When Y4FeB14 (P4/mnc, No. 128) is calculated with r2SCAN, the Y-4d N(EF) per eV per Y atom is 0.33, the Fe-3d N(EF) per eV per Fe atom is 0.87 and the B-2p N(EF) per eV per B atom is 0.094.
We ran r2SCAN on Y2Cu2Al3 (C2/m) and found that its spectral width of the hyperbolic regime is 0.00 eV and its average interband contribution to Im(ε) in the 800–2500 nm range is 40.